Calculated properties

NbLaSi (P4/nmm), no spin by r2SCAN meta-GGA → ΔHf -0.59 eV per atom